Calculated properties

compound & space group & functional & result \\
\hline
tetragonal Sn4Pd3IrSc2 & P-4m2 & DFT-r2SCAN & average Bader volume of Sc 13.7 Å3; average Bader volume of Pd 23.3 Å3; average Bader volume of Ir 23.3 Å3; average Bader volume of Sn 21.7 Å3 \\
orthorhombic PtCs2Cl3F & Amm2 & r²SCAN+rVV10 & average Bader volume of Cs 35.7 Å3; average Bader volume of Pt 25.0 Å3; average Bader volume of Cl 30.7 Å3; average Bader volume of F 15.3 Å3 \\